With MS-B86bl, we obtain for epsilon-MoO3 ((001) plane strained biaxially by -1%) a median energy of the optical transitions of 5.648 eV.
With r²SCAN, we obtain for orthorhombic PbGe2Si5 [Pmm2] a volume of 22.8 Å³/atom.
With SevenNet-0+D3(BJ) (machine-learned potential), we obtain for Ga4TeS3 [Pm] (P1 order with 39% unlike pairs) a shear modulus (Hill average) of 12.26 GPa, a Young's modulus (Hill average) of 31.92 GPa, a highest zone-centre vibration of the computed cell of 307.5 cm⁻¹, an energy relative to the Cm order of 0.876 meV/atom and a Poisson's ratio (Hill average) of 0.302.
With WC, we obtain for cubic ZnV3 [Pm-3m] a net moment of 0.19 μB/atom.
Calculations on tetragonal Zn5RuSc [P4/mmm] ((001) plane strained biaxially by +2.4%) with HSE yield a calculated band gap of 0.00 eV.
Calculations on orthorhombic InLuSr2Te4 [Imma] (ordering with C2/m symmetry, 62% of pairs unlike) with GGA-PBEsol yield a calculated band gap of 0.00 eV.
Calculations on hexagonal Pd2Si3 [P63/mmc] (constrained to the Pd2Ge3 lattice) with WC yield a density of states within about 0.2 eV of the Fermi level of 0.330 states/eV per atom.
Calculations on tetragonal Ir2Zr2La [I4/mmm] with r²SCAN yield an energy of formation of -0.89 eV/atom.